DFT results

rVV10 predicts that a 2D sheet of Mg2SeI2 (P-3m1) (layer count 1) has an ionization potential of 6.24 eV.
DFT-PBEsol gives a (100)-oriented surface of ordered PbSe0.4Te0.6 (Immm) (8.9 Å thick film) (remark: doubtful: the cells may differ in a second way, such as a distortion that only some of them made, so their differences needn't come from the stated change) an ionization potential of 4.63 eV.
DFT-r2SCAN gives a (11-20)-oriented surface of MgZn2SSe2 (P3m1) (8.0 Å thick film) an ionization potential of 6.17 eV.
r2SCAN+D3(BJ) predicts that a 2D sheet of tin(IV) selenide (R-3m) (3-layer) has an ionization potential of 6.30 eV.
vdW-DF3-opt2 gives a (10-10)-oriented surface of NaICl2 (P6_3/mmc) (3.8 Å thick film) an ionization potential of 6.04 eV.
DFT-PBEsol gives a (100)-oriented surface of Pb2AuI7 (lead gold iodide) (P-1) (4.3 Å thick film) an ionization potential of 5.90 eV.
DFT-PBEsol gives a (010)-oriented surface of UCdO4 (uranium cadmium oxide) (Cmmm) (7.1 Å thick film) an ionization potential of 6.83 eV.
mTASK predicts that a (110)-oriented surface of cubic elpasolite Cs2KInCl6 (15.4 Å thick film) has an ionization potential of 7.02 eV.
HISS+SOC predicts that the (11-20) surface of Hf2CN4 (P-3m1) (3.5 Å film) has an ionization potential of 5.77 eV.
r2SCAN+rVV10 predicts that a sheet of GeBiGaTe4 (C2/m) (2 layers) has an ionization potential of 4.95 eV.
TASK gives the (11-20) surface of GaAl2BP4 (P3m1) (9.2 Å film) an ionization potential of 5.28 eV.
DFT-PBEsol gives a (010)-oriented surface of YScInN3 (yttrium scandium indium nitride) (Pmmn) (4.7 Å thick film) an ionization potential of 3.89 eV.